According to DFT-PBEsol, the nitrogen–vacancy complex (N<sub>i</sub>–Va<sub>V</sub>) in Al<sub>3</sub>V (vanadium trialuminide) (space group I4/mmm) (Strukturbericht D0_22) (remark: not checked against measurements) has a relative formation energy of N (most stable site = 0) under extreme Al-rich conditions, at which a native defect forms at no energy cost of 0.00 eV, a relative formation energy of N (most stable site = 0) under extreme V-rich conditions, at which a native defect forms at no energy cost of 1.69 eV and a formation energy above that of the most favorable N site, for chemical potentials at the middle of their allowed range of 0.56 eV. At the DFT-PBEsol level, interstitial N next to a vacancy of Al in Al3Ti (space group I4/mmm) (vacancy on the 4d Al site, D022 structure) (remark: not checked against measurements) shows a relative formation energy of N (most stable site = 0) under extreme Al-rich conditions, at which a native defect forms at no energy cost of 2.02 eV, a relative formation energy of N (most stable site = 0) under extreme Ti-rich conditions, at which a native defect forms at no energy cost of 1.40 eV and a formation energy above that of the most favorable N site, for chemical potentials at the middle of their allowed range of 1.71 eV. According to DFT-PBEsol, the nitrogen–vacancy complex (N<sub>i</sub>–v<sub>Al</sub>) in ReAl<sub>6</sub> (space group Cmcm) (vacancy on the 8g Al site, in a hole beside the vacant site) (remark: not checked against measurements) has a relative formation energy of N (most stable site = 0) under extreme Al-rich conditions, at which a native defect forms at no energy cost of 2.45 eV, a relative formation energy of N (most stable site = 0) under extreme Re-rich conditions, at which a native defect forms at no energy cost of 1.91 eV and a formation energy above that of the most favorable N site, for chemical potentials at the middle of their allowed range of 2.12 eV. According to DFT-PBEsol, interstitial N next to a vacancy of Ni in Ni5Al3 (space group Cmmm) (vacancy on the 4e Ni site, with the a axis shorter than b) (remark: not checked against measurements) has a relative formation energy of N (most stable site = 0) under extreme Ni-rich conditions, at which a native defect forms at no energy cost of 0.54 eV, a relative formation energy of N (most stable site = 0) under extreme Al-rich conditions, at which a native defect forms at no energy cost of 0.20 eV and a formation energy above that of the most favorable N site, for chemical potentials at the middle of their allowed range of 0.37 eV.